r2SCAN+rVV10 run on ZrS2 (P-3m1), (0001) surface, 1T polytype, 17.6 Å slab, relaxed in the 1×1 cell, cut between atomic planes 2.97 Å apart, with S outermost on both sides, for the outermost S atom finished: atomic displacement along the outward surface normal from the bulk-truncated position = 0.00 Å, lateral displacement relative to the bulk-terminated position = 0.00 Å, net Bader charge = -1.09 e, d_min(S-Zr) = 2.566 Å
PBEsol run on Ru (#194), close-packed steps, alternately of type A and type B, between (0001) terraces, unreconstructed, one layer high, from the vicinal (01-19) surface with terraces 10.5 Å wide, with two sorts of step in turn, for the Ru atom with 11 neighbours within 3.15 Å finished: outward displacement from the bulk position normal to the vicinal surface = 0.04 Å, mean signed deviation of bond lengths from their bulk values = -0.1 %, centre of gravity of the occupied d states referenced to the Fermi energy = -3.09 eV
PBEsol run on NiAl (#221), kink in a step parallel to the [1-11] direction on the (110) facet, unreconstructed, from the vicinal (6 5 -2) surface with kinks 8.3 Å apart and terraces 7.7 Å wide, the sort of kink that has 0.5 more Al atoms than the crystal and its terraces would have, for the Ni atom with 12 neighbours within 2.98 Å finished: outward displacement from the bulk position normal to the vicinal surface = 0.02 Å, mean signed deviation of bond lengths from their bulk values = -0.2 %, centre of gravity of the occupied d states referenced to the Fermi energy = -2.16 eV
r²SCAN run on TiGe2 (001) (#70), C54 structure, axes b < a < c, 17.5 Å slab, relaxed in the 1×1 cell, cut between atomic planes 2.19 Å apart, with Ti and Ge outermost on both sides, for the Ti atom 2.36 Å below the outermost atom (remark: the slab may have begun to change phase, so it may depend on the thickness) finished: atomic displacement along the outward surface normal from the bulk-truncated position = -0.04 Å, lateral displacement relative to the bulk-terminated position = 0.00 Å, net Bader charge = 1.24 e, d_min(Ti-Ge) = 2.598 Å
r²SCAN run on TiB2 (0001) (#191), AlB2-type structure, 16.1 Å slab, relaxed in the 1×1 cell, cut between atomic planes 1.61 Å apart, with Ti outermost on one side and B on the other, on the side cut with Ti outermost, for the B atom 1.52 Å below the outermost atom (remark: r2SCAN probably overstates the clean faces' magnetism) finished: atomic displacement along the outward surface normal from the bulk-truncated position = 0.02 Å, lateral displacement relative to the bulk-terminated position = 0.00 Å, net Bader charge = -0.87 e, shortest B-B interatomic distance = 1.746 Å, atomic moment μat = 0.01 Bohr magnetons
r²SCAN run on RuAl (311) (#221), 16.2 Å slab, relaxed in the 1×1 cell, cut between atomic planes 0.45 Å apart, with Ru outermost on one side and Al on the other, on the side cut with Ru outermost, for the Al atom 0.32 Å below the outermost atom (remark: r2SCAN probably overstates the clean faces' magnetism) finished: atomic displacement along the outward surface normal from the bulk-truncated position = -0.13 Å, lateral displacement relative to the bulk-terminated position = 0.16 Å, net Bader charge = 1.48 e, d_min(Al-Ru) = 2.442 Å, atomic moment μat = 0.00 Bohr magnetons
r²SCAN run on IrSi (001) (#62), MnP-type structure, axes b < a < c, 18.8 Å slab, relaxed in the 1×1 cell, cut between atomic planes 0.79 Å apart, with Si outermost on both sides, for the Ir atom 1.23 Å below the outermost atom (remark: r2SCAN probably overstates the clean faces' magnetism) finished: atomic displacement along the outward surface normal from the bulk-truncated position = 0.02 Å, lateral displacement relative to the bulk-terminated position = 0.03 Å, net Bader charge = -1.02 e, d_min(Ir-Si) = 2.39 Å
PBEsol run on TiN (#225), kink in a step parallel to the [010] direction on the (100) facet, unreconstructed, from the vicinal (13 -1 3) surface with kinks 6.3 Å apart and terraces 9.1 Å wide, the sort of kink that has 0.5 more N atoms than the crystal and its terraces would have, for the N atom with 4 neighbours within 2.53 Å finished: outward displacement from the bulk position normal to the vicinal surface = 0.01 Å, mean signed deviation of bond lengths from their bulk values = -2.2 %
PBEsol run on Ni (#225), kink in the close-packed A ledge with a square microfacet on the (111) surface plane, unreconstructed, from the vicinal (9 7 13) surface with kinks 6.1 Å apart and terraces 8.2 Å wide, for the Ni atom with 11 neighbours within 2.94 Å finished: outward displacement from the bulk position normal to the vicinal surface = 0.03 Å, mean signed deviation of bond lengths from their bulk values = -0.2 %, centre of gravity of the occupied d states referenced to the Fermi energy = -2.02 eV, atomic moment μat = 0.64 Bohr magnetons
r²SCAN run on LiNbO3 (10-10) (#161), LiNbO3-type structure, 13.3 Å slab, relaxed in the 1×1 cell, cut between atomic planes 1.13 Å apart, with O outermost on both sides, on one of the slab's two faces, for the O atom 0.99 Å below the outermost atom (remark: a lower magnetic state may have been missed; a lower structure may be missing; may depend on the slab's thickness) finished: atomic displacement along the outward surface normal from the bulk-truncated position = 0.16 Å, lateral displacement relative to the bulk-terminated position = 0.17 Å, net Bader charge = -1.20 e, d_min(O-Nb) = 1.864 Å
r²SCAN run on Ni2Si (001) (#62), Co2Si-type structure, axes b < a < c, 21.0 Å slab, relaxed in the 1×1 cell, cut between atomic planes 0.63 Å apart, with Ni outermost on both sides, for the Ni atom 1.65 Å below the outermost atom finished: atomic displacement along the outward surface normal from the bulk-truncated position = 0.05 Å, lateral displacement relative to the bulk-terminated position = 0.04 Å, net Bader charge = -0.33 e, d_min(Ni-Si) = 2.269 Å
r²SCAN run on Ti (10-11) (#194), 15.6 Å slab, relaxed in the 1×1 cell, cut between atomic planes 1.86 Å apart, for the outermost Ti atom (remark: in r2SCAN the structure is unstable, or nearly so, even before it's strained; r2SCAN probably overstates the clean faces' magnetism) finished: atomic displacement along the outward surface normal from the bulk-truncated position = -0.10 Å, lateral displacement relative to the bulk-terminated position = 0.12 Å, shortest Ti-Ti interatomic distance = 2.789 Å, atomic moment μat = 0.94 Bohr magnetons
r²SCAN run on FeAl (111) (#221), 16.4 Å slab, relaxed in the 1×1 cell, cut between atomic planes 0.82 Å apart, with Fe outermost on one side and Al on the other, on the side cut with Al outermost, for the Al atom 1.62 Å below the outermost atom (remark: a lower, probably false magnetic state was set aside) finished: atomic displacement along the outward surface normal from the bulk-truncated position = -0.02 Å, lateral displacement relative to the bulk-terminated position = 0.00 Å, net Bader charge = 1.83 e, d_min(Al-Fe) = 2.439 Å
PBEsol run on Co (#225), step running along the [011] direction on the (100) facet, unreconstructed, one layer high, from the vicinal (7 -1 1) surface with terraces 8.6 Å wide, for the Co atom with 10 neighbours within 2.94 Å finished: outward displacement from the bulk position normal to the vicinal surface = 0.04 Å, mean signed deviation of bond lengths from their bulk values = -0.3 %, centre of gravity of the occupied d states referenced to the Fermi energy = -2.17 eV, atomic moment μat = 1.69 Bohr magnetons
r²SCAN run on ZrO2 (001) (#137), tetragonal structure, 15.7 Å slab, relaxed in the 1×1 cell, cut between atomic planes 0.56 Å apart, with O outermost on both sides, for the Zr atom 0.94 Å below the outermost atom finished: atomic displacement along the outward surface normal from the bulk-truncated position = 0.06 Å, lateral displacement relative to the bulk-terminated position = 0.00 Å, net Bader charge = 2.61 e, d_min(Zr-O) = 2.028 Å
r²SCAN run on TaAl3 (I4/mmm), (110) surface, D022 structure, 16.3 Å slab, relaxed in the 1×1 cell, cut between atomic planes 1.36 Å apart, with Al outermost on one side and Ta and Al on the other, on the side cut with Ta and Al outermost, for the Ta atom 0.23 Å below the outermost atom finished: atomic displacement along the outward surface normal from the bulk-truncated position = -0.14 Å, lateral displacement relative to the bulk-terminated position = 0.00 Å, net Bader charge = -1.80 e, d_min(Ta-Al) = 2.596 Å